Calculated properties

DFT-r2SCAN run on amorphous InGaZnO₄ cooled from the melt at 270 K/ps, O atom (bonded to 1 In, 1 Ga and 1 Zn; to 2 In, 1 Ga and 1 Zn without the defect; 3.05 Å from the defect) at interstitial H (charge -1; as a hydroxyl; nearest metals Ga at 2.2 Å, In at 2.6 Å, In at 2.6 Å, Zn at 2.9 Å and In at 3.4 Å) (remark: such values missed their lab check; a learned potential made the glass; it may ionize in a larger cell; metals trap two of the electrons, and in HSE06 such forms are almost never as stable as charge +1) finished: NQCC C_Q for ¹⁷O = 5.64 MHz, quadrupolar asymmetry parameter ηQ = 0.25